Computed values

WC gives aluminum on the germanium site (Al_Ge) in Zr2TiGeO8 in P2, #3 (1 out of 4) a net magnetic moment of the simulation cell (spin only) of 1 Bohr magnetons and a largest atomic spin magnetic moment of 0.410 Bohr magnetons.
r2SCAN gives cadmium on the palladium site (Cd_Pd) (site 2 of 4) in Pd9NiSn2 in P4/mmm, #123 (doped with 5.56% cadmium) (remark: doubtful) a net magnetic moment of the simulation cell (spin only) of 3.764 Bohr magnetons.
r2SCAN predicts that bismuth on the calcium site (Bi_Ca) in scheelite calcium tungstate (1 out of 8) has a net magnetic moment of the simulation cell (spin only) of 1 Bohr magnetons and a largest atomic spin magnetic moment of 0.176 Bohr magnetons.
vdW-DF2 predicts that gallium on the germanium site (Ga_Ge) (6-fold site) in SrGe2O5 in C2/c, #15 (1 out of 8) has a net magnetic moment of the simulation cell (spin only) of 1 Bohr magnetons and a largest atomic spin magnetic moment of 0.229 Bohr magnetons.
PBEsol+U predicts that Ni substituting for Al in CaAlSiO4F in C2/c (1 in 6) has a net magnetic moment of the simulation cell (spin only) of 3 Bohr magnetons and a largest atomic spin magnetic moment of 2.064 Bohr magnetons.
LDA predicts that scandium on the tantalum site (Sc_Ta) (site 1 of 2) in SrTa4O11 in P6322, #182 (1 out of 8) has a net magnetic moment of the simulation cell (spin only) of 1.973 Bohr magnetons and a largest atomic spin magnetic moment of 0.131 Bohr magnetons.
r²SCAN+rVV10 gives magnesium on the aluminum site (Mg_Al) in ordered CuIn0.5Al0.5O2 in Imm2, #44 (1 out of 4) a net magnetic moment of the simulation cell (spin only) of 1 Bohr magnetons and a largest atomic spin magnetic moment of 0.138 Bohr magnetons.
HSE06+D3(BJ) predicts that indium on the tin site (In_Sn) in Hf2ZrSnSe8 in P3m1, #156 (1 out of 4) (remark: doubtful) has a net magnetic moment of the simulation cell (spin only) of 1 Bohr magnetons.
r²SCAN+D3(BJ) predicts that a neutral tin monovacancy (V_Sn) (site 1 of 2) in ordered Sn0.75Si0.25O2 in Immm, #71 (36-atom supercell) has a net magnetic moment of the simulation cell (spin only) of 4 Bohr magnetons and a largest atomic spin magnetic moment of 0.600 Bohr magnetons.
r2SCAN predicts that a neutral gallium monovacancy (V_Ga) in In5GaP5As in P3m1, #156 (48-atom supercell) (remark: doubtful: the moment doesn't fit the electron count, so bands are partly filled on this k-mesh) has a net magnetic moment of the simulation cell (spin only) of 1.667 Bohr magnetons and a largest atomic spin magnetic moment of 0.356 Bohr magnetons.
r2SCAN predicts that bromine on the tellurium site (Br_Te) in NaLiTe in Pnma, #62 (1 out of 8) (remark: doubtful) has a net magnetic moment of the simulation cell (spin only) of 0.454 Bohr magnetons and a largest atomic spin magnetic moment of 0.010 Bohr magnetons.
r²SCAN+rVV10 gives molybdenum on the silicon site (Mo_Si) in zinc silicate in I-42d, #122 (1 out of 6) a net magnetic moment of the simulation cell (spin only) of 2 Bohr magnetons and a largest atomic spin magnetic moment of 1.121 Bohr magnetons.
vdW-DF-C09 gives In substituting for Ca (site 1 of 2) in NaCa2AgBr6 in R3 (1 in 6) a net magnetic moment of the simulation cell (spin only) of 0.999 Bohr magnetons and a largest atomic spin magnetic moment of 0.392 Bohr magnetons.
r2SCAN predicts that a neutral Sb vacancy in SrCa8Sb6 in R-3 (30-atom cell) has a net magnetic moment of the simulation cell (spin only) of 1 Bohr magnetons and a largest atomic spin magnetic moment of 0.133 Bohr magnetons.
r2SCAN gives barium on the yttrium site (Ba_Y) in orthorhombic perovskite YGaO3 (1 out of 8) a net magnetic moment of the simulation cell (spin only) of 1 Bohr magnetons and a largest atomic spin magnetic moment of 0.227 Bohr magnetons.
WC predicts that lithium on the magnesium site (Li_Mg) in wurtzite magnesium telluride (doped with 25% lithium) (remark: doubtful) has a net magnetic moment of the simulation cell (spin only) of 0.436 Bohr magnetons and a largest atomic spin magnetic moment of 0.198 Bohr magnetons.
mTASK predicts that cerium on the strontium site (Ce_Sr) in scheelite-type strontium molybdate in I41/a, #88 (1 out of 4) has a net magnetic moment of the simulation cell (spin only) of 2 Bohr magnetons and a largest atomic spin magnetic moment of 0.933 Bohr magnetons.
r2SCAN gives arsenic on the indium site (As_In) in indium antimonide in P3m1, #156 (1 out of 18) a net magnetic moment of the simulation cell (spin only) of 0.002 Bohr magnetons and a largest atomic spin magnetic moment of 0.000 Bohr magnetons.
r2SCAN predicts that H substituting for O (site 1 of 6) in Bi2S3O12 in C2/c (1 in 24) has a net magnetic moment of the simulation cell (spin only) of 1 Bohr magnetons and a largest atomic spin magnetic moment of 0.263 Bohr magnetons.
HSE06 predicts that carbon on the phosphorus site (C_P) in Cs2PtP2 in C2/c, #15 (1 out of 12) has a net magnetic moment of the simulation cell (spin only) of 1 Bohr magnetons and a largest atomic spin magnetic moment of 0.185 Bohr magnetons.
HSE06 predicts that a neutral sodium monovacancy (V_Na) in Na2FeSe2 in Ibam, #72 (30-atom supercell) (remark: not the ground state) has a net magnetic moment of the simulation cell (spin only) of 25 Bohr magnetons and a largest atomic spin magnetic moment of 3.683 Bohr magnetons.
PBEsol gives nitrogen on the oxygen site (N_O) (site 5 of 5) in MgZrTiO5 in Cmc21, #36 (doped with 5% nitrogen) a net magnetic moment of the simulation cell (spin only) of 1 Bohr magnetons and a largest atomic spin magnetic moment of 0.596 Bohr magnetons.
AM05 predicts that thallium on the cadmium site (Tl_Cd) (site 3 of 5) in Cd5ZnS5Te in P3m1, #156 (1 out of 20) (remark: doubtful: the moment doesn't fit the electron count, so bands are partly filled on this k-mesh) has a net magnetic moment of the simulation cell (spin only) of 0.552 Bohr magnetons and a largest atomic spin magnetic moment of 0.115 Bohr magnetons.
r2SCAN gives a neutral cadmium monovacancy (V_Cd) (site 3 of 3) in Cd3Se2Te in Fdd2, #43 (24-atom supercell) (remark: doubtful: the moment doesn't fit the electron count, so bands are partly filled on this k-mesh) a net magnetic moment of the simulation cell (spin only) of 0.503 Bohr magnetons and a largest atomic spin magnetic moment of 0.131 Bohr magnetons.
r²SCAN+rVV10 gives indium on the hafnium site (In_Hf) in ordered Sr0.5Ca0.5HfO3 in Imm2, #44 (1 out of 6) a net magnetic moment of the simulation cell (spin only) of 1 Bohr magnetons and a largest atomic spin magnetic moment of 0.143 Bohr magnetons.
SCAN+rVV10 predicts that Bi substituting for Sn in SnGeSi2O8 in P2 (1 in 4) has a net magnetic moment of the simulation cell (spin only) of 1 Bohr magnetons and a largest atomic spin magnetic moment of 0.283 Bohr magnetons.
PBEsol gives a neutral germanium monovacancy (V_Ge) in MgY2GeO6 in R-3, #148 (40-atom supercell) a net magnetic moment of the simulation cell (spin only) of 4 Bohr magnetons and a largest atomic spin magnetic moment of 0.410 Bohr magnetons.
SCAN+rVV10 gives Se substituting for Ni (site 2 of 3) in Ba6Ni5O15 in R32 (1 in 5) a net magnetic moment of the simulation cell (spin only) of 4 Bohr magnetons and a largest atomic spin magnetic moment of 1.617 Bohr magnetons.
rVV10 predicts that Re substituting for Mn in K2MnH6 in Fm-3m (1 in 4) has a net magnetic moment of the simulation cell (spin only) of 10 Bohr magnetons and a largest atomic spin magnetic moment of 3.004 Bohr magnetons.
r²SCAN+D3(BJ) gives germanium on the copper site (Ge_Cu) in wurtz-stannite Cu2CdSiS4 (1 out of 8) a net magnetic moment of the simulation cell (spin only) of 1 Bohr magnetons and a largest atomic spin magnetic moment of 0.295 Bohr magnetons.
EV93 gives a neutral phosphorus monovacancy (V_P) in BaCo2P2O8 in P-3, #147 (39-atom supercell) (remark: doubtful) a net magnetic moment of the simulation cell (spin only) of 16.92 Bohr magnetons and a largest atomic spin magnetic moment of 2.934 Bohr magnetons.
r²SCANh gives antimony on the selenium site (Sb_Se) (site 4 of 4) in Mg3Pb4S3Se4 in Cm, #8 (1 out of 12) (remark: doubtful) a net magnetic moment of the simulation cell (spin only) of 0.500 Bohr magnetons and a largest atomic spin magnetic moment of 0.140 Bohr magnetons.